First-principles data

Task: estimate the AM05 result for InBi (space group F-43m) (-2.4% biaxial strain in the (110) plane).
Answer: strain energy per atom 7.843 meV atom⁻¹ and mean in-plane stress (negative in compression) -1.413 GPa

Task: estimate the PET-MAD-S 1.6 (machine-learned potential) result for Al2 Ga1 O6 Sc1 (space group R3) (+1% (0001) biaxial strain).
Answer: strain energy per atom 2.963 meV atom⁻¹ and mean in-plane stress (negative in compression) 4.940 GPa

Task: estimate the PET-OMat-S (machine-learned potential) result for a 2D sheet of Nb1 S2 Se2 W1 (+1% uniaxial strain along the shortest lattice vector).
Answer: strain energy per atom 1.041 meV atom⁻¹ and σ_2D (uniaxial, tensile positive) 0.944 N/m

Task: estimate the r2SCAN result for HfSn3O8 (space group C222) (-1.5% biaxial strain in the (001) plane).
Answer: strain energy per atom 3.934 meV atom⁻¹ and mean in-plane stress (negative in compression) -2.863 GPa